Calculated properties

Formula & Case & Theory & e²Qq/h (¹⁴N) [MHz] & N↑ − N↓ in the atom's Voronoi cell [electrons] \\
\hline
w-AlN & S–Ge complex (SN–GeAl), charge -1, spin 1/2, about Cs symmetry, nucleus: N with 4 Al at 1.81 to 2.03 Å, 2.57 Å from the atom with the most spin & r²SCAN on HSE06 geometries & -0.96 & 0.024 \\